Calculated properties

r2SCAN meta-GGA gives Mg8TiSn7N16 (R-3m) a modulus of rigidity (G) of 131 GPa and an E of 317 GPa. r2SCAN meta-GGA gives Na3CaAg8 (R3m) a lowest principal value of ρe-ph at 300 K from the r2SCAN functional of 7.83 uOhm cm, a resistivity anisotropy ρ_max/ρ_min (r2SCAN) of 1.21, a Ziman resistivity ρe-ph at T = 77 K (r²SCAN) of 1.73 uOhm cm, a temperature coefficient of resistivity (TCR) due to electron-phonon scattering at 300 K, calculated with r2SCAN of 0.344 % per K, a Drude mean free time of electrons at 300 K from the r2SCAN functional of 18.8 fs and an intraband plasma energy at the r2SCAN level of 5.60 eV. r2SCAN meta-GGA gives VCoGe (Pnma) a current spin polarisation (positive for majority spin) of 0.00 %, a min. plasma freq. over all directions of 0.44 eV, a largest principal plasma frequency of 0.78 eV, an electron mean free path–resistivity product λρ_0 of 143.5 10⁻¹⁶ Ω m², a ρλ figure of merit along the optimum axis of 111.6 10⁻¹⁶ Ω m² and a ρλ figure of merit along the least favorable axis of 233.9 10⁻¹⁶ Ω m². HSE06+D3 predicts that CuSbTeSe (Pnma) has a calculated E_gap of 0.9 eV. r2SCAN meta-GGA predicts that Tm5S7 (C2/m) has an E_f of -2.4 eV/atom. HSE06 hybrid DFT gives hafnium diphosphate (P2_1) a calculated E_gap of 7.3 eV. r2SCAN meta-GGA predicts that MnCo3 (Cmmm) has an E_f of -0.1 eV/atom. SCAN predicts that ZrTaNbON4 (Cmc21) has a volume of 13 A^3/atom. HSE06 hybrid DFT predicts that NaF3 (P-3c1) has a calculated smallest direct gap of 4.11 eV. HSE06+D3 gives GaH2P3O10·2H2O (P2/c) an E_f of -1.8 eV/atom. r2SCAN meta-GGA gives RaSiO3 (P6_3/mmc) a volume of 14 A^3/atom. r2SCAN meta-GGA gives LaNiGa2 (Cmcm) a volume of 20 A^3/atom. r2SCAN meta-GGA predicts that the (01-18) VCr2MnAl surface (R3m) (remark: may be polar) has a specific surface energy of 2.5 J/m². r2SCAN meta-GGA gives Cu2GaAlSe4 (I-4) a density of 5.16 g/cm3, an energy relative to competing phases of 1 meV per atom and a cohesive energy Ec of 3.70 eV/atom. HSE06 hybrid DFT predicts that TiTaVO6 (P4_2nm) has a calculated smallest direct gap of 2.60 eV. r2SCAN meta-GGA gives Li5US5 (C2/m) a bulk modulus B of 41 GPa. Boltzmann equation in r2SCAN gives Bi2ZnO6 (P4_2/mnm) (temperature: 300, grain: 50) (remark: without scattering by electrons) a mean κ_lat at T = 300 K obtained by solving the phonon Boltzmann equation with r2SCAN force constants of 7.85 W/m·K, a κ_lat along the lowest-conductivity axis (T = 300 K, BTE, r²SCAN) of 7.67 W/m·K, a ratio of maximum to minimum directional lattice thermal conductivity at 300 K from the Boltzmann transport equation with the r2SCAN functional of 1.04 and a mean phonon thermal conductivity κph at 300 K and 50 nm grain size calculated with the r2SCAN functional of 4.5 W/m·K. phonons at Γ and the response to a field (r2SCAN+rVV10) predicts that AuAlGeTe4 (I-4) (temperature: 600, bands: hse06, carriers: holes, doping: 19) has a relative permittivity εr (static, AMSET input) of 14.1 and an effective phonon energy for polar optical scattering of 18 meV. r2SCAN+rVV10 predicts that SrAg4Sb2 (R-3m) has a bulk modulus B of 62 GPa. r2SCAN+rVV10 gives the (11-26) surface of Li2S (P63/mmc) an ionisation energy of 4.6 eV. r2SCAN meta-GGA gives SrMo2O7 (C2/c) an ion-clamped dielectric constant (r²SCAN) of 2.11. r2SCAN meta-GGA gives Hf5BN4 (I4/m) a hyperbolic window width ΔE of 0.00 eV, a C* of 28, a lightness index L* of 70, a redness (a*) of 17, a colour coordinate b* of 21 and a plasma energy (minimum over polarisation directions) of 5.74 eV. r2SCAN+rVV10 gives InBi2 (P-3m1) an E_f of 0.0 eV/atom. HSE06, with r2SCAN's spin-orbit correction predicts that trigonal zirconium(IV) molybdate (P-31c) (wavelength: 213, thickness: 1000, diameter: 30, bias: 2, gap: HSE06, bands: semilocal) has a calculated band gap energy Eg of the photodiode material of 4.46 eV. G0W0@r2SCAN (with r2SCAN's spin-orbit coupling added) gives NaInP2 (P-42_1m) a calculated lowest direct energy gap at the G0W0 level including spin–orbit interaction of 2.49 eV and a calculated energy difference between the lowest direct and fundamental quasiparticle gaps (G₀W₀ including spin–orbit coupling) of 0.66 eV. r2SCAN+rVV10 predicts that Pt2Sn2TeS (P2_1) has a bulk modulus B of 115 GPa. r2SCAN, from the Fermi surface predicts that Cu4Au7Ge (P4/mmm) has a mean plasma frequency of 6.80 eV. r2SCANh predicts that GeWO4 (P-42_1m) has a calculated smallest direct gap of 1.04 eV, a calculated Eg (with SOC) of 0.99 eV and a density of 8.70 g/cm3. HSE06 hybrid DFT predicts that copper iron diselenide (I-42d) has a calculated E_gap of 1.4 eV. r2SCAN meta-GGA gives the (211) surface of AgHg3 (Pm-3m) a specific surface energy of 0.2 J/m². r2SCANh predicts that Cu5ZnPt2O8 (Immm) has a density of 8.25 g/cm3 and an energy relative to competing phases of 19 meV per atom. DFT (PBEsol) gives HfTaWB2 (P4/mbm) a density of 15.01 g/cm3, an energy relative to competing phases of 26 meV per atom and a N(EF) of 0.24 per eV per atom.